First-principles data

| compound | symmetry | system | functional | remark | result |
|---|---|---|---|---|---|
| hexagonal In₄Al₂S₉ | P6₃cm | carriers: electrons | HSE06 | - | HSE06 conduction-band effective mass in the light-mass direction 0.52 m0; maximum eigenvalue of the electron effective mass tensor at the HSE06 level 1.50 m0; assured DOS mass md* for electrons from HSE06 1.74 m0; HSE06 conduction-band complexity factor 4.2; assured n-type complexity factor calculated with the HSE06 hybrid functional 4.2; smallest HSE06-calculated vertical energy difference between the electron band and the next band near the CB edge 0.00 eV |
| triclinic Hg₃V₂O₆ | P-1 | carriers: electrons | HSE06 | - | HSE06 conduction-band effective mass in the light-mass direction 0.34 m0; maximum eigenvalue of the electron effective mass tensor at the HSE06 level 1.71 m0; assured DOS mass md* for electrons from HSE06 0.88 m0; HSE06 conduction-band complexity factor 1.7; assured n-type complexity factor calculated with the HSE06 hybrid functional 1.7; smallest HSE06-calculated vertical energy difference between the electron band and the next band near the CB edge 0.07 eV |
| monoclinic Tl₂CoMnO₆ | P2₁/c | carriers: electrons | HSE06 | without spin-orbit coupling | HSE06 conduction-band effective mass in the light-mass direction 0.29 m0; maximum eigenvalue of the electron effective mass tensor at the HSE06 level 0.31 m0; conduction-band DOS effective mass from HSE06 0.19 m0; assured DOS mass md* for electrons from HSE06 0.19 m0; HSE06 conduction-band complexity factor 0.5; assured n-type complexity factor calculated with the HSE06 hybrid functional 0.5 |
| phenakite-type LiGaGeO₄ | - | carriers: electrons | HSE06 | - | HSE06 conduction-band effective mass in the light-mass direction 0.42 m0; maximum eigenvalue of the electron effective mass tensor at the HSE06 level 0.44 m0; conduction-band DOS effective mass from HSE06 0.43 m0; assured DOS mass md* for electrons from HSE06 0.43 m0; HSE06 conduction-band complexity factor 1; assured n-type complexity factor calculated with the HSE06 hybrid functional 1 |
| orthorhombic BiSbS₃ | Pnma | carriers: electrons | HSE06 | - | HSE06 conduction-band effective mass in the light-mass direction 0.35 m0; maximum eigenvalue of the electron effective mass tensor at the HSE06 level 0.85 m0; conduction-band DOS effective mass from HSE06 0.61 m0; assured DOS mass md* for electrons from HSE06 0.61 m0; HSE06 conduction-band complexity factor 1.1; assured n-type complexity factor calculated with the HSE06 hybrid functional 1.1 |
| bixbyite In2O3 | Ia-3 | carriers: electrons | HSE06 | - | HSE06 conduction-band effective mass in the light-mass direction 0.23 m0; maximum eigenvalue of the electron effective mass tensor at the HSE06 level 0.23 m0; conduction-band DOS effective mass from HSE06 0.22 m0; assured DOS mass md* for electrons from HSE06 0.22 m0; HSE06 conduction-band complexity factor 1; assured n-type complexity factor calculated with the HSE06 hybrid functional 1 |
| orthorhombic Cs₂Cd₃Te₄ | Ibam | carriers: both | HSE06 | - | HSE06 conduction-band effective mass in the light-mass direction 0.18 m0; maximum eigenvalue of the electron effective mass tensor at the HSE06 level 0.22 m0; conduction-band DOS effective mass from HSE06 0.20 m0; assured DOS mass md* for electrons from HSE06 0.20 m0; HSE06 conduction-band complexity factor 0.9; assured n-type complexity factor calculated with the HSE06 hybrid functional 0.9 |
| cubic Lu₄C₃ | I-43d | carriers: electrons | HSE06 | - | HSE06 conduction-band effective mass in the light-mass direction 0.30 m0; maximum eigenvalue of the electron effective mass tensor at the HSE06 level 0.30 m0; assured DOS mass md* for electrons from HSE06 0.69 m0; HSE06 conduction-band complexity factor 3.5; assured n-type complexity factor calculated with the HSE06 hybrid functional 3.5; smallest HSE06-calculated vertical energy difference between the electron band and the next band near the CB edge 0.00 eV |
| InGe2Se | P3m1 | carriers: electrons | HSE06 | - | HSE06 conduction-band effective mass in the light-mass direction 0.07 m0; maximum eigenvalue of the electron effective mass tensor at the HSE06 level 0.08 m0; assured DOS mass md* for electrons from HSE06 0.07 m0; HSE06 conduction-band complexity factor 0.9; assured n-type complexity factor calculated with the HSE06 hybrid functional 0.9; smallest HSE06-calculated vertical energy difference between the electron band and the next band near the CB edge 0.37 eV |
| hexagonal ScAsSe₂S | P6₃/m | carriers: electrons | HSE06 | - | HSE06 conduction-band effective mass in the light-mass direction 0.20 m0; maximum eigenvalue of the electron effective mass tensor at the HSE06 level 5.37 m0; assured DOS mass md* for electrons from HSE06 1.88 m0; HSE06 conduction-band complexity factor 6.3; assured n-type complexity factor calculated with the HSE06 hybrid functional 6.3; smallest HSE06-calculated vertical energy difference between the electron band and the next band near the CB edge 0.01 eV |
| cubic NaSbSe₂ | Fd-3m | carriers: both | HSE06 | - | HSE06 conduction-band effective mass in the light-mass direction 0.29 m0; maximum eigenvalue of the electron effective mass tensor at the HSE06 level 0.29 m0; assured DOS mass md* for electrons from HSE06 0.62 m0; HSE06 conduction-band complexity factor 9.9; assured n-type complexity factor calculated with the HSE06 hybrid functional 1.4; smallest HSE06-calculated vertical energy difference between the electron band and the next band near the CB edge 0.37 eV |
| monoclinic ZrSe₂S | P2₁/m | carriers: both | HSE06 | - | HSE06 conduction-band effective mass in the light-mass direction 0.08 m0; maximum eigenvalue of the electron effective mass tensor at the HSE06 level 3.95 m0; assured DOS mass md* for electrons from HSE06 0.82 m0; HSE06 conduction-band complexity factor 6.4; assured n-type complexity factor calculated with the HSE06 hybrid functional 6.4; smallest HSE06-calculated vertical energy difference between the electron band and the next band near the CB edge 0.16 eV |